Computed values

Within PET-MAD, harmonic (on a structure that the potential relaxed and DFT didn't), Ta5Ni2Ge3 [P21/m] is found to have a lowest optical phonon at Γ (negative if imaginary) by a learned potential of 63 cm⁻¹, a highest phonon at Γ without the LO shift by a learned potential of 301 cm⁻¹, a lowest phonon among the waves that double the cell (negative if imaginary) by a learned potential of 33 cm⁻¹, a most imaginary phonon (negative, or 0 if there is none) by a learned potential of 0 cm⁻¹, a top of the phonon spectrum by a learned potential of 307 cm⁻¹ and a mean phonon frequency by a learned potential of 167 cm⁻¹.